Task: estimate the DFT (PBEsol) result for SnSb2O6 [P-31m].
Answer: heat of formation -1.47 eV/atom

Q: What does DFT (LDA) give for AlBAs2 [R3m] (remark: doubtful: it includes the strain energy of another functional's geometry)?
A: The heat of formation is -0.05 eV/atom.

Q: What does r2SCAN+rVV10 give for Rh2NiCuAl4 [Amm2]?
A: The heat of formation is -0.78 eV/atom.

Task: estimate the DFT (LDA) result for Sr2ZrPdO6 [Fm-3m].
Answer: heat of formation -2.75 eV/atom

Q: What does hybrid DFT (HSE06) give for MgPb4Se5 [R-3m]?
A: The heat of formation is -0.74 eV/atom.

Q: What does DFT (LDA) give for RuCo3GeSi3 [R3] (remark: doubtful: it includes the strain energy of another functional's geometry)?
A: The heat of formation is -0.58 eV/atom.

Task: estimate the PET-OMat-S (machine-learned potential) result for ZrNb3Os [R3m].
Answer: heat of formation -0.16 eV/atom

Q: What does PET-MAD-S 1.6 (machine-learned potential) give for MgSn3C [Pm-3m]?
A: The heat of formation is 0.83 eV/atom.